{"compound": "hydroxylated cubic bixbyite In2O3(111) (3.4 bridging OH/nm²)", "system": "Hf atom (in Cl3Hf; bonded to 3 Cl, and to 3 O of the surface) of reacted HfCl4 (split into Cl3Hf (on In and O) and Cl (on In)), coverage = 0.56/nm2", "method": "r2SCAN ΔSCF on r2SCAN+rVV10 geometries", "remark": "its lab check passed, but had no case like this; its calibration, in a metal, may not carry over; other products may be lower; less sure for a transition metal in a compound", "Hf 4f7/2 BE (vs. E_vac of the adsorbate-free surface, one-point calibration to experiment) [eV]": 21.11}
{"compound": "clean (0001) surface of cobalt", "system": "Hf atom (bonded to 4 F, and to 2 Co of the surface) of intact adsorbed HfF4, coverage = 1.19/nm2", "method": "r2SCAN ΔSCF on r2SCAN+rVV10 geometries", "remark": "its lab check passed, but had no case like this; its calibration, in a metal, may not carry over; less sure for a transition metal in a compound", "Hf 4f7/2 binding energy (referenced to the Fermi level, calibrated to one measured line) [eV]": 16.37}
{"compound": "clean monoclinic HfO2(-111) surface", "system": "surface Hf atom (bonded to 6 O, and to N of the adsorbate; 0.9 Å below the adsorbate-free surface's top heavy atom; one of 3 alike) beside the adsorbed product of the step Sn(NMe2)4 → Sn(NMe2)3* + NMe2*, coverage = 0.76/nm2", "method": "r2SCAN ΔSCF on r2SCAN+rVV10 geometries", "remark": "its lab check passed, but had no case like this; its calibration, in a metal, may not carry over; the product may have lower forms; less sure for a transition metal in a compound", "Hf 4f7/2 BE (vs. E_vac of the adsorbate-free surface, one-point calibration to experiment) [eV]": 21.60}
{"compound": "dehydrated a-SiO2 (strained, exposed Si sites, 1.4 free OH nm⁻²)", "system": "Hf atom (bonded to 10 C and 2 Cl, and to O of the surface) of intact adsorbed HfCp2Cl2, coverage = 0.69/nm2", "method": "PBEsol ΔSCF on r2SCAN+rVV10 geometries", "remark": "its lab check passed, but had no case like this; one small patch, and a learned potential made the glass; the surface is metastable, as it has a lower form; its calibration, in a metal, may not carry over; less sure for a transition metal in a compound", "Hf 4f7/2 BE (vs. E_vac of the adsorbate-free surface, one-point calibration to experiment) [eV]": 22.75}
{"compound": "p(2×1)-O/Mo(110) (0.5 ML, threefold hollow)", "system": "Hf atom (in C12H27HfO3; bonded to 3 O, and to 2 O of the surface) of reacted Hf(OtBu)4 (split into C12H27HfO3 (on O) and C4H9O (on Mo)), coverage = 0.55/nm2", "method": "PBEsol ΔSCF on r2SCAN+rVV10 geometries", "remark": "its lab check passed, but had no case like this; its calibration, in a metal, may not carry over; other products may be lower; less sure for a transition metal in a compound", "Hf 4f7/2 binding energy (referenced to the Fermi level, calibrated to one measured line) [eV]": 15.62}
{"compound": "bare, distorted (100) surface of cubic TaN", "system": "Hf atom (bonded to 4 N, and to N of the surface) of intact adsorbed Hf(NEtMe)4, coverage = 0.65/nm2", "method": "r2SCAN ΔSCF on r2SCAN+rVV10 geometries", "remark": "its lab check passed, but had no case like this; the thin slab distorts; the surface is metastable, as it has a lower form; the slab is probably too thin, so it may be 0.4 eV off; its calibration, in a metal, may not carry over; less sure for a transition metal in a compound", "Hf 4f7/2 binding energy (referenced to the Fermi level, calibrated to one measured line) [eV]": 15.89}
{"compound": "hydroxylated α-Al2O3(1-102) substrate with 4.1 × 10¹⁴ terminal and 4.1 × 10¹⁴ bridging OH groups per cm²", "system": "Hf atom (bonded to 4 Cl, and to 3 O of the surface) of intact adsorbed HfCl4, coverage = 0.82/nm2", "method": "HSE06 ΔSCF on r2SCAN+rVV10 geometries", "remark": "its lab check passed, but had no case like this; its calibration, in a metal, may not carry over; a bond of the surface opens; less sure for a transition metal in a compound", "Hf 4f7/2 BE (vs. E_vac of the adsorbate-free surface, one-point calibration to experiment) [eV]": 22.07}
{"compound": "bare bixbyite Y2O3(111)", "system": "Hf atom (in Cl3Hf; bonded to 3 Cl, and to 3 O of the surface) of reacted HfCl4 (split into Cl3Hf (on O and Y) and Cl (on Y)), coverage 0.52 per nm²", "method": "PBEsol ΔSCF on r2SCAN+rVV10 geometries", "remark": "its lab check passed, but had no case like this; its calibration, in a metal, may not carry over; other products may be lower; less sure for a transition metal in a compound", "Hf 4f7/2 BE (vs. E_vac of the adsorbate-free surface, one-point calibration to experiment) [eV]": 20.57}